DFT results

* Ga/Lu co-substituted wurtzite AlN with cation-site fractions of 4.17% Ga and 4.17% Lu, zero external stress, random alloy modelled by one Al44Ga2Lu2N48 SQS: DFT (PBEsol) c-axis longitudinal acoustic velocity with piezoelectric stiffening 9.74 km/s
* wurtzite Ga0.75Sc0.25N with Lu on 8.33% of the cation sites, stress-free, one quasi-random Ga32Sc12Lu4N48 cell: r2SCAN+rVV10 (remark: not checked against measurements) c-axis longitudinal acoustic velocity with piezoelectric stiffening 6.67 km/s
* w-Al0.67Sc0.33N with 12.5% Si and 4.17% compensating vacancies on the cation sublattice, zero external stress, random alloy modelled by one Al24Sc16Si6N48 SQS: hybrid DFT (HSE06) c-axis longitudinal acoustic velocity with piezoelectric stiffening 8.88 km/s
* wurtzite Al0.75Sc0.25N with 4.17% Gd on the cation sublattice, zero external stress, random alloy modelled by one Al34Sc12Gd2N48 SQS: hybrid DFT (HSE06) c-axis longitudinal acoustic velocity with piezoelectric stiffening 8.82 km/s
* wurtzite GaN with 33.3% Sc on the cation sublattice, (0001) film, -2% biaxial strain, one Ga32Sc16N48 SQS: DFT (PBEsol) (remark: not checked against measurements) c-axis longitudinal acoustic velocity with piezoelectric stiffening 7.33 km/s
* wurtzite Al0.75Sc0.25N with La on 12.5% of the cation sites, stress-free, one quasi-random Al30Sc12La6N48 cell: r2SCAN+rVV10 c-axis longitudinal acoustic velocity with piezoelectric stiffening 7.97 km/s
* wurtzite ZnO with Ca on 25% of the cation sites, (0001) film at 0% biaxial strain, one quasi-random Zn36Ca12O48 cell: DFT (r2SCAN) (remark: not checked against measurements) c-axis longitudinal acoustic velocity with piezoelectric stiffening 5.93 km/s
* Zn/Hf co-substituted wurtzite AlN with cation-site fractions of 8.33% Zn and 8.33% Hf, (0001) film, +1% biaxial strain, one Al40Zn4Hf4N48 SQS: DFT (LDA) (remark: not checked against measurements) c-axis longitudinal acoustic velocity with piezoelectric stiffening 8.63 km/s
* Be/Ge co-substituted wurtzite AlN with cation-site fractions of 4.17% Be and 4.17% Ge, zero external stress, random alloy modelled by one Al44Be2Ge2N48 SQS: DFT (PBEsol) c-axis longitudinal acoustic velocity with piezoelectric stiffening 10.63 km/s
* Zn/Zr co-substituted wurtzite AlN with cation-site fractions of 16.7% Zn and 16.7% Zr, (0001) film, -1% biaxial strain, one Al32Zn8Zr8N48 SQS: DFT (r2SCAN) (remark: not checked against measurements) c-axis longitudinal acoustic velocity with piezoelectric stiffening 8.58 km/s
* wurtzite GaN with Mg on 8.33% of the cation sites and Hf on 8.33% of the cation sites, (0001) film at +2% biaxial strain, one quasi-random Ga40Mg4Hf4N48 cell: r2SCAN+rVV10 (remark: not checked against measurements) c-axis longitudinal acoustic velocity with piezoelectric stiffening 7.08 km/s
* wurtzite AlN with 27.1% Sc on the cation sublattice, (0001) film, -1% biaxial strain, one Al35Sc13N48 SQS: DFT (LDA) (remark: not checked against measurements) c-axis longitudinal acoustic velocity with piezoelectric stiffening 9.21 km/s